Computed values

| Formula | Space group | Theory | E<sub>form</sub> [eV/atom] |
|---|---|---|---|
| Ti<sub>2</sub>Sr<sub>3</sub>O<sub>6</sub> | Immm, no. 71 | r2SCAN+U | -3.15 |
| TiBeCs<sub>2</sub>S<sub>4</sub> | Fddd, no. 70 | r2SCAN+rVV10 | -1.55 |
| C<sub>28</sub>H<sub>36</sub>O<sub>2</sub>S<sub>4</sub>Si<sub>2</sub> | P-1, no. 2 | r2SCAN+rVV10 | -0.12 |
| Ga<sub>3</sub>ZnBa<sub>4</sub> | Pmm2, no. 25 | DFT (r2SCAN) | -0.39 |
| Ga<sub>2</sub>Ag<sub>2</sub>Mg | C2/m, no. 12 | DFT (r2SCAN) | -0.03 |
| LiPa9O20 | P-1 | DFT (r2SCAN) | -3.80 |
| FeDyGe<sub>2</sub> | P2<sub>1</sub>/m, no. 11 | DFT (r2SCAN) | -0.48 |
| BaIr2 | P6/mmm | DFT (r2SCAN) | -0.16 |
| Ir<sub>2</sub>MgGe | Fm-3m, no. 225 | DFT (r2SCAN) | -0.35 |
| Y<sub>6</sub>AsO<sub>12</sub> | R-3, no. 148 | DFT (r2SCAN) | -3.31 |
| UFe2Al10 | Cmcm | DFT (r2SCAN) | -0.25 |
| Ru<sub>2</sub>HfBa<sub>3</sub>O<sub>9</sub> | P6<sub>3</sub>/mmc, no. 194 | DFT (r2SCAN) | -2.58 |
| Pt<sub>12</sub>Co<sub>3</sub>V | P4/mmm, no. 123 | DFT (r2SCAN) | -0.23 |
| SnBaOS | Pbcm, no. 57 | r2SCAN+rVV10 | -1.92 |
| Zn3Fe2O7 | Cmc21 | r2SCAN+U | -1.45 |
| Tl<sub>2</sub>K<sub>4</sub>S<sub>5</sub> | P-1, no. 2 | r2SCAN+rVV10 | -0.96 |